crystal & system & functional & remark & energy of the conduction valley at 0.33 along Γ→Z above the CBM, undoped host [eV] & change upon doping in the energy offset from the CBM of the conduction valley at fractional position 0.33 on the path from Γ to Z [eV] \\
\hline
Si3Ge (P-4m2) with Bi on 3.12% of the Ge sites (3.8×10²⁰ cm⁻³) & ordered alloy, periodic array of neutral dopants, at the undoped r2SCAN lattice, no spin-orbit coupling & r2SCAN meta-GGA & not checked against measurements & 0.189 & 0.084 \\
P-4m2 phase of Si3Ge with magnesium substituted for 6.25% of its germanium atoms (7.5×10²⁰ dopants per cm³) & ordered alloy, periodic dopants in charge state q = 0, undoped lattice parameters from r2SCAN, w/o SOC & LAK on r²SCAN geometries & not checked against measurements; its carriers are neither clearly free nor bound & 0.156 & -0.039 \\